First-principles data

Formula & Space group & System & Theory & Remark & Isotropic HFCC for ¹³C [MHz] & b(¹³C) (where A∥ = a + 2b) [MHz] & Integrated spin magnetization in the atom's Voronoi volume [electrons] & s contribution to the site's PAW-sphere spin magnetisation [electrons] & Spin-up minus spin-down p occupation in the atom's PAW sphere [electrons] \\
\hline
4H-SiC & P6_3mc & Ga substitutional on Si paired with a Ti substitutional on Si, 4H polytype, charge 0, spin 1/2, on the hexagonal site of Si and the quasi-cubic site of Si, about Cs symmetry, nucleus: C with 4 Si at 1.89 to 1.90 Å, 3.0 Å from the atom with the most spin, mean of 2 alike & DFT-HSE06 & probably depends on the cell's size & 7.71 & 9.44 & 0.084 & 0.003 & 0.052 \\
C & Fd-3m & N on C's site next to a vacancy of C, charge 0, spin 1/2, about Cs symmetry, nucleus: C with 4 C at 1.54 to 1.57 Å, 4.4 Å from the atom with the most spin, mean of 2 alike & DFT-HSE06 & may be spin-contaminated & -25.4 & -3.86 & -0.031 & -0.004 & -0.020 \\